We ran r2SCAN on O6SnSr2Ti [I4/m] (remark: doubtful: it includes the strain energy of another functional's geometry) and found that its formation energy is -3.00 eV/atom.
When LuO8ScTa2 [P2] is calculated with r2SCAN, the formation energy is -3.52 eV/atom.
In experiments on CW (hexagonal, P-6m2), the formation enthalpy is -38.1 kJ/mol, or -0.197 eV/atom (298 K, error above 10%). When CW [P63mc] is calculated with PET-OMAD-S (machine-learned potential), the formation energy is 0.54 eV/atom.
We ran r2SCAN on MgO2Sn [P4mm] (remark: doubtful: it includes the strain energy of another functional's geometry) and found that its formation energy is -1.96 eV/atom.
When CSi (P63mc) is measured, the formation enthalpy is -65.2 kJ/mol (6H, 298 K). We ran revPBE on 6H-CSi and found that its formation energy is -0.23 eV/atom.
When Ga2InO6Y [R3] is calculated with LDA, the formation energy is -2.42 eV/atom.
When BaCaO6Zr2 [P4/mmm] (P4/mmm (form 2) before relaxation) is calculated with PBE (remark: doubtful: it includes the strain energy of another functional's geometry), the formation energy is -3.21 eV/atom.
We ran PBE on LiNb2O6Rb [R3] and found that its formation energy is -2.57 eV/atom.
When Al2GaN5Sc2 [R-3m] is calculated with PET-MAD-S 1.6+D3(BJ) (machine-learned potential), the formation energy is -1.55 eV/atom.
We ran r2SCAN on Cu3HfRbSe4 [P-43m] (remark: doubtful: it includes the strain energy of another functional's geometry) and found that its formation energy is -0.70 eV/atom.
When HfZrTi2O8 [C2/m] is calculated with PBE, the formation energy is -3.23 eV/atom.
When BaNbO6SrTi [Pmmm] is calculated with PBEsol, the formation energy is -3.15 eV/atom.
We ran PBE+D3 on Al3AsPSb [Imm2] and found that its formation energy is -0.39 eV/atom.
We ran SevenNet-l3i5 (machine-learned potential) on CsAlHf2S5O [Amm2] and found that its formation energy is -1.53 eV/atom.
When Ag2NbO6Ta [R-3] is calculated with MACE-MPA-0+D3(BJ) (machine-learned potential), the formation energy is -2.05 eV/atom.
We ran PBE on BiNbO6Sr2 [Pmm2] (remark: doubtful: it includes the strain energy of another functional's geometry) and found that its formation energy is -2.50 eV/atom.
When PdSb [F-43m] is calculated with LAK, the formation energy is -0.09 eV/atom.
We ran PBE on Ge2O8SiSn [Cmm2] (remark: doubtful: it includes the strain energy of another functional's geometry) and found that its formation energy is -1.65 eV/atom.
We ran SevenNet-l3i5 (machine-learned potential) on LiBSiO4 [I-4] and found that its formation energy is -2.57 eV/atom.
We ran LDA on NVW [Cm] and found that its formation energy is -0.84 eV/atom.
We ran rVV10 on Mo3O12W [Pm] and found that its formation energy is -2.13 eV/atom.
When O3PbSeTa [Amm2] is calculated with PBE (remark: doubtful: it includes the strain energy of another functional's geometry), the formation energy is -1.64 eV/atom.
We ran WC on Co2FeNi2 [I4/mmm] (remark: doubtful: it includes the strain energy of another functional's geometry) and found that its formation energy is 0.02 eV/atom.
When GaB2P3 [P3m1] is calculated with PBEsol, the formation energy is -0.19 eV/atom.